{"formula": "zincblende GaN", "sg": "F-43m", "case": "iron atom occupying a gallium lattice site", "xc": "HSE06", "transition level above valence band (+1/0) [eV]": 0.19, "transition level below conduction band (+1/0) [eV]": 2.82, "transition level above valence band (0/-1) [eV]": 2.79, "transition level below conduction band (0/-1) [eV]": 0.21, "observed": "GaN (P63mc): defect level below the conduction band 0.5 eV (for Fe, acceptor-like trap, approximate); GaN (wurtzite, P63mc): defect level below the conduction band 0.7 eV (for Fe, deep acceptor)"}
{"formula": "baddeleyite-type HfO2", "case": "complex formed by a niobium atom occupying a hafnium lattice site and a hafnium vacancy", "xc": "HSE06", "remark": "Nb_Hf–v_Hf(-4) may not be converged; Nb_Hf–v_Hf(-5) may not be converged; Nb_Hf–v_Hf can rearrange into a lower defect; at or just beyond a band edge in HSE06", "transition level above valence band (-4/-5) [eV]": 5.72, "transition level below conduction band (-4/-5) [eV]": -0.03}